Simulation summary

h-boron nitride, O–O complex (O_{N}–O_{N}), at the measured lattice, charge -1, spin 1/2, about C1 symmetry, nucleus: B with 2 N at 1.45 to 1.48 Å and 1 B at 1.63 Å, 1.63 Å from the atom with the most spin by DD-PBE0 on HSE06 geometries -> isotropic component of the boron-11 hyperfine interaction 9.14 MHz, b(¹¹B) (A∥ = a + 2b) 16.9 MHz, ¹¹B nuclear quadrupole coupling eQV_zz/h 3.32 MHz, site spin magnetisation (Voronoi-cell integration) 0.221 electrons
ferroelectric LN (space group R3c, No. 161), B incorporated on the Nb sublattice (B_{Nb}), with the pure elements as reservoirs by r2SCAN with HSE06 band edges (remark: not checked against measurements) -> formation energy (EF = Eg/2) 5.06 eV, lowest-formation-energy charge state at midgap -2 e
Ir(C2H4)(acac) surface species on the (100) facet of Ir, acac: acetylacetonate by RPBE//rev-vdW-DF2 (remark: the same calculation in rev-vdW-DF2 missed its lab check) -> formation energy relative to Ir(s), CH4(g), H2O(g) and H2(g) 8.11 eV
Al (space group Fm-3m), Ta-O pair (Ta on Al's site and interstitial O), 108-site supercell, 4.31 Å apart, sharing 1 host neighbour, O beside 4 Al by PBEsol on rescaled r2SCAN geometries (remark: not checked against measurements; the interaction reaches far, so further shells and periodic images may matter) -> binding energy (positive for attraction) 0.088 eV
amorphous In-Zn oxide (In:Zn = 2:1), O atom (bonded to 4 In; 2.99 Å from the defect) at an O vacancy (charge +2; the missing O was bonded to 4 In and 1 Zn; nearest metals Zn at 2.3 Å, In at 2.4 Å, In at 2.4 Å, In at 2.5 Å and In at 2.8 Å) by LAK on r2SCAN geometries (remark: such values missed their lab check; a learned potential made the glass; includes a lasting rearrangement of the glass) -> ¹⁷O quadrupole coupling constant (C_Q) 3.31 MHz
the gas-phase reaction Hf(MeCp)2(CH3)2 + SiH(NH2)3 → HfH(MeCp)(CH3)2 + Si(NH2)3(cyclo[C(CH3)CHCHCHCH]), second reactant: a molecular model of a hydride on nitride; surface modeled: silicon nitride by transition-state theory with Eckart tunneling on ωB97M-V//ωB97X-D3(BJ) (remark: not checked against measurements; another of the model's groups binds in the highest saddle, which may lie too low) -> log10 of the per-collision reaction probability at 100 °C in the high-pressure limit -30.9, log10 of the per-collision reaction probability at 200 °C in the high-pressure limit -26.0, log10 of the per-collision reaction probability at 300 °C in the high-pressure limit -22.8, log10 of the per-collision reaction probability at 400 °C in the high-pressure limit -20.6
reaction Al(C2H5)3* → Al(C2H5)2* + C2H5* on Al-terminated γ-TiAl(110) precovered with 17.5 Al per nm², 1.37 nm² cell by r2SCAN+rVV10//rev-vdW-DF2 (remark: the same calculation in rev-vdW-DF2 missed its lab check on clean surfaces' barriers; no saddle was found on the path; the slab's lower magnetic state isn't used) -> forward barrier on the proposed reaction coordinate, measured from the adsorbed reactant 0.06 eV, energy of the highest point on the proposed path relative to the gas-phase reactant -1.13 eV, E_max(covered) − E_max(clean) along the proposed path, each referenced to the gas 0.18 eV
HCHO on aluminum-terminated D0₂₃-structured ZrAl3(110) by detailed balance with unit sticking on RPBE//rev-vdW-DF2 (remark: the same calculation in rev-vdW-DF2 missed its lab check on binding energies) -> lg(k_des/s⁻¹) at T = 200 °C 3.2, lg(k_des/s⁻¹) at T = 300 °C 5.5, lg(k_des/s⁻¹) at T = 400 °C 7.1
amorphous In-Ga oxide (In:Ga = 3:1), In atom (bonded to 6 O; to 7 O without the defect; 2.53 Å from the defect) at an O vacancy (charge 0; the missing O was bonded to 2 In and 2 Ga; nearest metals Ga at 1.5 Å, Ga at 1.7 Å, In at 2.5 Å, In at 2.7 Å and In at 3.6 Å) by r2SCAN (remark: such values missed their lab check, which had only other elements; a learned potential made the glass) -> ¹¹⁵In NMR quadrupolar coupling parameter C_Q 225 MHz, ηQ 0.36
pristine copper (110) substrate, surface Cu atom (bonded to 7 Cu, and to N of the adsorbate; 0.1 Å above the adsorbate-free surface's top heavy atom; one of 4 alike) beside the adsorbed product of the step N2H4 → NH2* + NH2* (N2H4 dissociates at its N-N bond), coverage 0.93 per nm² by RPBE ΔSCF on r2SCAN+rVV10 geometries (remark: the product may have lower forms) -> BE(Cu 2p3/2) relative to the Fermi edge with single-line experimental calibration 932.33 eV, Cu 2p3/2 chemical shift referenced to the substrate's own Cu 2p3/2 line -0.48 eV
monoclinic zirconium oxide, N–N complex (N_{O}–N_{O}), charge +3, spin 1/2, on the O site with 3 Zr at a mean 2.09 Å and the O site with 3 Zr at a mean 2.09 Å, about C1 symmetry, nucleus: O with 4 Zr at 2.05 to 2.34 Å, 3.64 Å from the atom with the most spin by DD-PBE0 on HSE06 geometries -> Fermi contact hyperfine coupling a_iso of ¹⁷O -3.91 MHz, anisotropic ¹⁷O hyperfine coupling constant b (A∥ = a + 2b) -1.88 MHz, ¹⁷O quadrupole coupling constant 0.83 MHz, site spin magnetisation (Voronoi-cell integration) 0.012 electrons
bare CoSi2(111), ending in a Si-Co-Si trilayer, ordered monolayer of the amine C10H6F17N (R-NH2 → RNH2*, R = 1H,1H,2H,2H-perfluorodecyl), 2.34 molecules per nm², 2 per cell by optB88-vdW on rev-vdW-DF2 geometries (remark: not checked against measurements) -> energy change per molecule on reaction of the gas with the uncoated surface (negative if energy is released) -2.01 eV